First-principles data

Task: estimate the ωB97M(2)//PBE0-D3(BJ) result for the gas-phase reaction SiCl2(NH3) → SiCl2 + NH3 (remark: not checked against measurements).
Answer: BDE_298 86.1 kJ/mol

Task: estimate the LAK on r²SCAN geometries result for an H atom (neighbours Zn at 1.73 Å (which has 4 O), In at 1.87 Å (5 O); nearest O at 2.36 and 2.39 Å) at interstitial H (charge 0; as H on metal; nearest metals Zn at 1.7 Å, In at 1.9 Å, In at 2.8 Å, Zn at 2.9 Å and Zn at 3.0 Å) in amorphous multicomponent oxide with In, Ga and Zn cations in a mole ratio of 3:1:2 (remark: a learned potential made the glass; the structure isn't a minimum in HSE06; this form is never the stable one in HSE06).
Answer: ¹H isotropic hyperfine coupling constant 341 MHz, principal hyperfine parameter Aii of ¹H (smallest in magnitude) 339 MHz, principal hyperfine parameter Aii of ¹H (second largest in magnitude) 341 MHz and A_max(¹H) (hyperfine principal value of largest magnitude) 344 MHz

Task: estimate the optB88-vdW//rev-vdW-DF2 result for the reaction 51/13 Al3Ta(s) + Ta(N(CH3)2)5(g) → 22/13 Al4C3(s) + 5 AlN(s) + 64/13 TaC(s) + 15 H2(g) (remark: this method missed its lab check, putting depositions too far uphill).
Answer: reaction energy without zero-point or thermal corrections -15.45 eV, ΔG_rxn (200 °C, each gas at 1 bar) -26.16 eV, ΔG_rxn (300 °C, each gas at 1 bar) -27.67 eV and ΔG_rxn (400 °C, each gas at 1 bar) -29.23 eV

Task: estimate the ωB97X-D3(BJ) result for gaseous InMeEt⁻ (singlet, anion of: ethyl(methyl)indium).
Answer: zero-point vibrational energy (ZPVE) 2.617 eV